Simulation summary

the reaction AlH(CH3)2F* → Al(CH3)2F* + H* on Al-terminated RuAl(100)
functional: harmonic transition-state theory on r²SCAN+rVV10//rev-vdW-DF2
remark: the same calculation in rev-vdW-DF2 missed its lab check on barriers; only an estimate, as no saddle converged
log10 of the rate constant of the forward reaction in s⁻¹ at 200 °C: 4.4
log10 of the rate constant of the forward reaction in s⁻¹ at 300 °C: 5.9
log10 of the rate constant of the forward reaction in s⁻¹ at 400 °C: 7.0
log10 of the reverse reaction rate per site in s⁻¹ at unit coverages and 300 °C: 9.7

InGaZnO₄ (amorphous, low density, 5.53 g/cm³), O atom (bonded to 1 In, 1 Ga and 1 Zn at 1.80 to 2.17 Å), quenched structure 1, no defects
functional: LAK on r²SCAN geometries
remark: such values missed their lab check; a learned potential made the glass
C_Q(¹⁷O): 5.10 MHz

rutile TiO2 with 2 Gd for Ti and 1 O vacancy in 8 formula units, lowest arrangement found, stress-free, space group C2, the ideal rutile cell's axes a ≤ b
functional: PBEsol on r²SCAN+rVV10 geometries
remark: not checked against measurements
avg. Ti Born effective charge (BEC, aa component): 5.13 e
mean Born charge of titanium in the b direction: 5.13 e
average c-axis Born charge of titanium: 5.89 e
avg. Gd Born effective charge (BEC, aa component): 4.11 e
mean Born charge of gadolinium in the b direction: 4.11 e
average c-axis Born charge of gadolinium: 4.86 e

1,2,4-triazole adsorbed on Si(100)-(2×1), with one Cl on each dimer atom, molecular adsorption, coverage 0.85 nm⁻²
functional: r²SCAN+rVV10
remark: not checked against measurements
binding energy to the surface (negative if bound): -0.28 eV

Ru/1H-WSe₂ monolayer with one upper-face Se monovacancy (one Ru atom, no substrate)
functional: r²SCAN+rVV10
remark: this method missed its lab check
maximum binding energy over all sites, relative to the free atom (positive = bound): 4.98 eV
relative energy of the permeation transition state (reference: isolated atom): -1.27 eV
energy of the Ru atom at its global minimum site, bulk Ru as reference: 1.69 eV
ΔE_TS for passing through the sheet (ref. bulk Ru): 5.40 eV
energy of the lowest-energy site referenced to the adatom on the pristine sheet: -2.80 eV
transition-state energy for passing through the sheet, relative to an adatom on the pristine sheet: 0.91 eV

bare Ru(0001) slab, surface Ru atom (bonded to H and 9 Ru, and to Ge of the adsorbate; 0.1 Å above the adsorbate-free surface's top heavy atom; one of 3 alike) beside reacted GeH4 (split into GeH (on Ru) and 3 × H (on Ru)), at a coverage of 0.99/nm²
functional: RPBE ΔSCF on r²SCAN+rVV10 geometries
remark: its lab check passed, but had no case like this; other products may be lower
Ru 3d5/2 core-level binding energy relative to E_F (calibrated against one experimental peak): 279.67 eV
Ru 3d5/2 relative binding energy (substrate line set to zero): -0.33 eV

(Co_WV_Se) pair in suspended monolayer 2H-WSe₂
functional: HSE06
remark: such sites, shapes and spins missed their lab check
d(Co–Se) to the nearest neighbour at q = +1: 2.34 Å
Bader charge of Co for the defect in charge state +1: 0.42 e
total magnetic moment (spin only) in charge state 0: 1 Bohr magnetons
d(Co–Se) to the nearest neighbour at q = 0: 2.34 Å
Bader charge of Co for the defect in charge state 0: 0.43 e
total magnetic moment (spin only) in charge state -1: 0.0 Bohr magnetons

elementary step N₂H₄* + O* → NH₂NH* + OH* on Mo(111)
functional: harmonic transition-state theory on r²SCAN+rVV10//rev-vdW-DF2
remark: the same calculation in rev-vdW-DF2 missed its lab check on barriers
base-10 logarithm of the per-site forward rate constant in s⁻¹ at 200 °C and unit coverages: 13.0
base-10 logarithm of the per-site forward rate constant in s⁻¹ at 300 °C and unit coverages: 13.0
base-10 logarithm of the per-site forward rate constant in s⁻¹ at 400 °C and unit coverages: 12.9
log10 of the reverse reaction rate per site in s⁻¹ at unit coverages and 300 °C: 6.9

a free-standing (001) film of 4 cation layers cut from monoclinic (P21/c) HfO2, bare
functional: r²SCAN+rVV10
remark: not checked against measurements
distance between cation planes 1 and 2, counting inward from the surface (average of top and bottom faces): 2.640 Å
distance between cation planes 2 and 3, counting inward from the surface (average of top and bottom faces): 2.643 Å

bare C54-TiSi2(001), surface Si atom (bonded to 4 Ti and 3 Si, and to Ge of the adsorbate; 0.1 Å below the adsorbate-free surface's top heavy atom; one of 2 alike) beside intact adsorbed GeH4, coverage 0.64 per nm²
functional: PBEsol ΔSCF on r²SCAN+rVV10 geometries
remark: its lab check passed, but had no case like this; the thin slab distorts; the surface is metastable, as it has a lower form; partly dissociated, with a bond stretched by over 18%; at best metastable, as a reacted form is lower
Si 2p3/2 core-level binding energy relative to E_F (calibrated against one experimental peak): 99.29 eV
Si 2p3/2 relative binding energy (substrate line set to zero): 0.14 eV

gaseous RuOF, name: fluorooxoruthenium
functional: B2GP-PLYP-D3(BJ)//ωB97X-D3(BJ)
remark: a ground state's spin is unsure; spin-contaminated
electronic energy of the quartet relative to the doublet: 0.31 eV

bond-switching model of amorphous SiO₂ at normal density, reaction Si-O + HF → Si-F + H-O of one molecule with one Si-O bond, for one representative 1.63 Å Si–O bond, attacked Si coordinated by 4 O, leaving O by 2 Si, Si–O–Si angle 130°
functional: r²SCAN+rVV10
remark: this method missed its lab check on reaction energies; the glass is a bond-switching model
change in Gibbs free energy on reaction at 1 bar per gaseous species and 25 °C: 0.38 eV
change in Gibbs free energy on reaction at 1 bar per gaseous species and 400 °C: 0.95 eV
change in Gibbs free energy on reaction at 1 bar per gaseous species and 900 °C: 1.69 eV

entrance-channel complex of the gas-phase CuCl + Zn(C₂H₅)₂ → Cu(C₂H₅) + Zn(C₂H₅)Cl exchange reaction, spin multiplicity 1
functional: ωB97X-D3(BJ)
r(Zn–Cl) for the bond made in the reaction: 3.90 Å
zinc-chlorine bond order from Mayer analysis for the bond that the reaction forms: 0.06

TiO₂ in the anatase structure, epitaxial (101) film at +1% misfit strain, C2/m symmetry, axes referred to the undistorted anatase cell
functional: PBEsol on r²SCAN+rVV10 geometries
remark: not checked against measurements
avg. Ti Born effective charge (BEC, aa component): 6.65 e
mean Born charge of titanium in the b direction: 6.43 e
average c-axis Born charge of titanium: 5.73 e
avg. O Born effective charge (BEC, aa component): -3.32 e
mean Born charge of oxygen in the b direction: -3.21 e
average c-axis Born charge of oxygen: -2.87 e

reaction Rh(EtCp)(CO)2* + H* → Rh(CO)2* + EtCpH* on Rh(111), EtCpH: 1-ethylcyclopentadiene
functional: harmonic transition-state theory on rev-vdW-DF2
remark: this method missed its lab check on barriers; the path may rise further; only an estimate, as no saddle converged
base-10 logarithm of the per-site forward rate constant in s⁻¹ at 200 °C and unit coverages: 1.3
base-10 logarithm of the per-site forward rate constant in s⁻¹ at 300 °C and unit coverages: 3.4
base-10 logarithm of the per-site forward rate constant in s⁻¹ at 400 °C and unit coverages: 4.9
log10 of the reverse reaction rate per site in s⁻¹ at unit coverages and 300 °C: 3.6

a-In–Ga–Zn–O with cation ratio In:Ga:Zn = 1:2:1, Ga atom (bonded to 5 O; 2.98 Å from the defect) at interstitial H (charge -1; as a hydroxyl; nearest metals Zn at 2.3 Å, Ga at 2.4 Å, Zn at 2.9 Å, In at 2.9 Å and Ga at 3.0 Å)
functional: LAK on r²SCAN geometries
remark: such values missed their lab check; a learned potential made the glass; metals trap two of the electrons, and in HSE06 such forms are almost never as stable as charge +1; includes a lasting rearrangement of the glass
⁷¹Ga quadrupolar coupling constant C_Q: -11.6 MHz